Simulation summary

hydroxylated α-cristobalite SiO₂(101) (single silanols, 4.9 OH/nm²), gain peak (mostly the C-H stretch of CH bonded to two C and Ir) in the infrared difference spectrum (after less before, reacting groups only, field normal to the surface, 20 cm-1 line width) of the step O-H* + Ir(EtCp)(cod) → O-Ir(cod)* + EtCpH (cod = 1,5-cyclooctadiene), simulation cell of 1.6 nm² by r2SCAN+rVV10 (remark: not checked against measurements; the product may have lower forms) => infrared intensity per cell of a single line as high as the gain peak 16 km/mol
hydroxyl-covered (0001) face of alpha-Al₂O₃ with 15.3 bridged OH groups/nm², gain peak (mostly the rock of CH3 bonded to O) in the infrared difference spectrum (after less before, reacting groups only, field normal to the surface, 20 cm-1 line width) of the step O-H* + SiPh(OMe)3 → O-SiPh(OMe)2* + MeOH, simulation cell of 1.4 nm² by r2SCAN+rVV10 (remark: not checked against measurements; the product may have lower forms) => infrared intensity per cell of a single line as high as the gain peak 11 km/mol
clean Si(001)-(2×1) surface, gain peak (mostly the Si-H stretch of SiH2 bonded to Cl and Ge; the lower in wavenumber of 2 such) in the infrared difference spectrum (after less before, reacting groups only, field normal to the surface, 20 cm-1 line width) of the step SiH3Cl(g) → SiH2Cl* + H* (at the two atoms of one dimer (bare Si and bare Ge)), simulation cell of 2.4 nm² by r2SCAN+rVV10 (remark: not checked against measurements; the product may have lower forms) => infrared intensity per cell of a single line as high as the gain peak 3.0 km/mol